Calculated properties

r²SCAN predicts that Hg (Cmmm) has an electronic density of states at the Fermi level N(EF) of 0.27 per eV per atom.
r²SCAN predicts that tetragonal Sr2Rh4CuSn3 (P-4m2) has an electronic density of states at the Fermi level N(EF) of 0.42 per eV per atom.
r²SCAN predicts that GaAl3 (I4/mmm) has an electronic density of states at the Fermi level N(EF) of 0.37 per eV per atom.
r2SCAN+rVV10 predicts that monoclinic La6SnBi2Te3 (C2/m) has an electronic density of states at the Fermi level N(EF) of 0.38 per eV per atom.
r²SCAN predicts that tetragonal LaPd4Pt2 (I4/mmm) has an electronic density of states at the Fermi level N(EF) of 0.67 per eV per atom.
r²SCAN predicts that CrRh6Ir (P4/mmm) has an electronic density of states at the Fermi level N(EF) of 0.95 per eV per atom.
r²SCAN gives AgIn2 (Cmmm) an electronic density of states at the Fermi level N(EF) of 0.35 per eV per atom.
r²SCAN predicts that tetragonal La2CuAgAs2O2 (P-4m2) has an electronic density of states at the Fermi level N(EF) of 0.49 per eV per atom.
r²SCAN predicts that MnCo5Zn2 (I4/mmm) has an electronic density of states at the Fermi level N(EF) of 0.44 per eV per atom.
r²SCAN predicts that tetragonal YRuRh2C (P4/mmm) has an electronic density of states at the Fermi level N(EF) of 0.68 per eV per atom.
r²SCAN predicts that trigonal Ba3Zn2In2Sn4 (P-3m1) has an electronic density of states at the Fermi level N(EF) of 0.099 per eV per atom.
r²SCAN predicts that orthorhombic MgCoZn (Imma) has an electronic density of states at the Fermi level N(EF) of 0.36 per eV per atom.
r²SCAN gives rhombohedral Hf2Cr3Al (R-3m) an electronic density of states at the Fermi level N(EF) of 0.80 per eV per atom.
r²SCAN gives rhombohedral Sc2MgZr (R3m) an electronic density of states at the Fermi level N(EF) of 0.83 per eV per atom.
r²SCAN gives tetragonal Mn3RuIr12 (P4/mmm) an electronic density of states at the Fermi level N(EF) of 0.80 per eV per atom.
r2SCAN+rVV10 predicts that monoclinic Sr2AuSb2 (C2/m) has an electronic density of states at the Fermi level N(EF) of 0.067 per eV per atom.
r²SCAN predicts that hexagonal Sr5In5Si (P-6m2) has an electronic density of states at the Fermi level N(EF) of 0.43 per eV per atom.
r²SCAN gives trigonal Eu2Tl3In (P3m1) an electronic density of states at the Fermi level N(EF) of 0.21 per eV per atom.
r²SCAN predicts that tetragonal ThTiAsO (P4/nmm) has an electronic density of states at the Fermi level N(EF) of 0.19 per eV per atom.
r²SCAN predicts that orthorhombic MnNiPt3 (Cmcm) has an electronic density of states at the Fermi level N(EF) of 0.66 per eV per atom.
r²SCAN predicts that orthorhombic ScRuB4 (Cmmm) has an electronic density of states at the Fermi level N(EF) of 0.19 per eV per atom.
r²SCAN predicts that orthorhombic Mg8Zn2In (Immm) has an electronic density of states at the Fermi level N(EF) of 0.31 per eV per atom.
r²SCAN predicts that tetragonal Sc5Ag3 (P4/mmm) has an electronic density of states at the Fermi level N(EF) of 0.68 per eV per atom.
r²SCAN predicts that Pt3Al5Si (C2/c) has an electronic density of states at the Fermi level N(EF) of 0.36 per eV per atom.
r²SCAN predicts that tetragonal Ta3B2 (P4/mbm) has an electronic density of states at the Fermi level N(EF) of 0.24 per eV per atom.
r²SCAN gives tetragonal Ni7SnP2 (I4/mmm) an electronic density of states at the Fermi level N(EF) of 0.58 per eV per atom.
r²SCAN predicts that Pd6Au3Zn (P21/m) has an electronic density of states at the Fermi level N(EF) of 0.67 per eV per atom.
r²SCAN predicts that cubic Ru2GaGe (Fm-3m) has an electronic density of states at the Fermi level N(EF) of 0.48 per eV per atom.
r²SCAN predicts that tetragonal Sc2ZrNbO (P4/mmm) has an electronic density of states at the Fermi level N(EF) of 0.63 per eV per atom.
r²SCAN gives orthorhombic La4Ge2N (Cmce) an electronic density of states at the Fermi level N(EF) of 0.58 per eV per atom.
r²SCAN gives tetragonal LaIr2B2N (I4/mmm) an electronic density of states at the Fermi level N(EF) of 0.16 per eV per atom.
r²SCAN gives InGa5 (P4/mmm) an electronic density of states at the Fermi level N(EF) of 0.38 per eV per atom.